According to r²SCAN, Co replacing Ti at the (131) twin boundary in C54-phase TiSi$_2$ (one solute atom per 0.73 nm², with a the shortest axis and c the longest) (remark: not checked against measurements) has a minimum segregation energy over all sites, relative to a substitutional site in bulk TiSi$_2$ (negative if bound) of -0.76 eV.